{"compound": "Hf2AuNi", "space_group": "Amm2", "method": "r²SCAN+rVV10", "formation energy [eV/atom]": -0.5}
{"compound": "CdPbGeO4", "space_group": "Pmc21", "method": "DFT (r2SCAN)", "density [g/cm³]": 7.747, "mean distance to the nearest neighbour [Å]": 2.088, "lattice constant a [Å]": 3.295, "lattice constant b [Å]": 9.927, "lattice constant c [Å]": 5.979, "mean distance from the Pb site to its 6 nearest neighbours [Å]": 2.202}
{"compound": "HgBe4S5", "space_group": "I-4m2, #119", "system": "under uniaxial strain of -3% in the [110] direction", "method": "DFT (r2SCAN)", "mean transverse strain [%]": 0.958}
{"compound": "marcasite-type RuN2", "system": "pressure: 3 GPa", "method": "DFT (r2SCAN)", "lowest optical phonon at the zone centre (negative if imaginary) [cm⁻¹]": 188.2}
{"compound": "Ta2Si", "space_group": "I4/mcm, #140", "method": "DFT-PBEsol", "theoretical band gap [eV]": 0.0, "experiment": "band gap 0 eV (metallic, no gap)"}
{"compound": "AlTe", "space_group": "P63/mmc", "method": "HSE06+D3(BJ)", "remark": "doubtful: it includes the strain energy of another functional's geometry", "energy relative to the R3m structure [meV/atom]": 145.6}
{"compound": "W2CoRu5", "space_group": "I4/mmm, #139", "method": "hybrid DFT (HSE06)", "elastic Debye temperature [K]": 497.9}
{"compound": "ordered MgCd1.5Zn0.5Sc", "space_group": "P-4m2, #115", "method": "PET-OMat-S (machine-learned potential)", "lowest optical phonon at the zone centre (negative if imaginary) [cm⁻¹]": 49.69}
{"compound": "CsPbIrH6", "space_group": "P3m1", "method": "DFT (r2SCAN)", "hole mass (harmonic mean over directions) [m_e]": 2.607}
{"compound": "SrZnWO5", "space_group": "C2/c, #15", "method": "HISS", "theoretical smallest direct gap [eV]": 4.840, "shear modulus (Hill average) [GPa]": 43.28, "Young's modulus (Hill average) [GPa]": 115.2, "Poisson's ratio (Hill average)": 0.331, "longitudinal speed of sound in a polycrystal [km/s]": 5.175, "transverse speed of sound in a polycrystal [km/s]": 2.601}
{"compound": "Au2SbTe", "space_group": "Amm2, #38", "method": "hybrid DFT (HSE06)", "theoretical band gap [eV]": 0.0}
{"compound": "K3Au3H4F2", "space_group": "Cm", "method": "DFT-PBEsol", "remark": "without LO-TO splitting", "highest zone-center phonon [cm-1]": 2258}